Simulation summary

With transition-state theory with Eckart tunneling on ωB97M-V//ωB97X-D3(BJ), we obtain for the gas-phase oxidative addition WCp2 + H2 → WH2Cp2 (remark: this method missed its lab check on rates; spin-contaminated; needs a change of spin, so may be far slower; another path, which needs no crossing of spins, may set the rate; may be far slower at low pressure; strong spin-orbit coupling is left out) a log10 of the reaction probability per collision (100 °C, singlet path, high-pressure limit) of -8.6, a log10 of the reaction probability per collision (200 °C, singlet path, high-pressure limit) of -7.2, a log10 of the reaction probability per collision (300 °C, singlet path, high-pressure limit) of -6.3 and a log10 of the reaction probability per collision (400 °C, singlet path, high-pressure limit) of -5.6.
With transition-state theory with Eckart tunneling on ωB97M-V//ωB97X-D3(BJ), we obtain for the homogeneous gas-phase protolytic reaction between Si(OCH3)4 and HCOOH producing Si(OCH3)3(OCHO) and CH3OH (remark: this method missed its lab check on rates) a log10 of the reaction probability per collision (100 °C, high-pressure limit) of -12.1, a log10 of the reaction probability per collision (200 °C, high-pressure limit) of -10.9, a log10 of the reaction probability per collision (300 °C, high-pressure limit) of -10.1 and a log10 of the reaction probability per collision (400 °C, high-pressure limit) of -9.5.
With transition-state theory with Eckart tunneling on ωB97M-V//ωB97X-D3(BJ), we obtain for the gas-phase ligand exchange Ru(acac)3 + BH3 → RuH(acac)2 + BH2OC(CH3)(CHC(CH3)(O)) (acac: acetylacetonate) (remark: not checked against measurements; overstated, as the saddle lies below the reactants) a log10 of the reaction probability per collision (100 °C, high-pressure limit) of -3.2, a log10 of the reaction probability per collision (200 °C, high-pressure limit) of -3.7, a log10 of the reaction probability per collision (300 °C, high-pressure limit) of -4.0 and a log10 of the reaction probability per collision (400 °C, high-pressure limit) of -4.2.
With transition-state theory with Eckart tunneling on ωB97M-V//ωB97X-D3(BJ), we obtain for the exchange reaction SiHF3(g) + BH3(g) → SiH2F2(g) + BH2F(g) (remark: not checked against measurements) a log10 of the reaction probability per collision (100 °C, high-pressure limit) of -12.4, a log10 of the reaction probability per collision (200 °C, high-pressure limit) of -10.7, a log10 of the reaction probability per collision (300 °C, high-pressure limit) of -9.5 and a log10 of the reaction probability per collision (400 °C, high-pressure limit) of -8.7.